Calculated properties

Task: estimate the DFT-r2SCAN result for the (103) surface of Ce2O2Te (I4/mmm) (ending in O over Ce, from the bulk band edges).
Answer: electron affinity 2.58 eV

Task: estimate the DFT-r2SCAN result for the (021) facet of Ag3SrBa (Cmcm) (terminated by Ag (out of BaAg), with Ba (out of BaAg) and Ag beneath).
Answer: work function 3.14 eV

Task: estimate the DFT-HSE06 result for Hf on In's site next to Zn on Ga's site in InGaZnO4 (P2/m) (an ordered alloy).
Answer: transition level above valence band (+1/0) 0.37 eV and transition level below conduction band (+1/0) 2.61 eV

Task: estimate the DD-RSH-CAM result for P on Si's site in Cu2SiS3 (Cmc21) (remark: further charges may be stable).
Answer: transition level above valence band (+1/-1) 1.15 eV and transition level below conduction band (+1/-1) 1.86 eV

Q: What does r2SCAN+U give for a random alloy of Ni0.875Sn0.125O (Fm-3m)?
A: The mixing energy is 87.5 meV/atom, the interaction parameter is 1.600 eV per shared site, the net spin moment is 0.00 μB/atom, the density is 6.82 g/cm³ and the volume above Vegard's law is 1.1 %.

Task: estimate the DFT-r2SCAN result for the (131) facet of ZrHfO (P21/c) (ZrHfO-terminated, with ZrHfO beneath).
Answer: outer atoms move out from slab middle (O) -0.07 Å, outer atoms move out from slab middle (Zr) -0.12 Å and outer atoms move out from slab middle (Hf) -0.14 Å

Task: estimate the r2SCAN+rVV10 result for PaSiBr (R-3m).
Answer: states at Fermi level with spin-orbit coupling 0.88 per eV per atom

Task: estimate the r2SCAN+rVV10 result for the (001) surface of C24H24Cl6Cu2N4O8 (P-1) (ending in Cl (out of CCl) over Cl, C, 2 H, Cl (out of CCl), H, C (out of CH), OH, C, CuO2H2 (out of CuO2H3) and O, from the bulk band edges).
Answer: electron affinity 4.66 eV

Q: What does r2SCAN+rVV10 give for the (001) facet of SnCdAg2S4 (I-42m) (terminated by half a plane of Ag, with 2 S beneath)?
A: The tensile surface stress averaged over directions is 0.1 N/m.

Q: What does DFT-r2SCAN give for the (10-12) facet of GaInPd4La2 (P-3m1) (Pd-terminated, with LaPd beneath)?
A: The tensile surface stress averaged over directions is 0.7 N/m.

Q: What does r2SCAN+rVV10 give for C8H7CuO2S (Pc)?
A: The theoretical layer band gap is 1.34 eV.

Task: estimate the r2SCAN+rVV10 result for Cu2TeCl6 (R-3).
Answer: energy of formation -0.70 eV per atom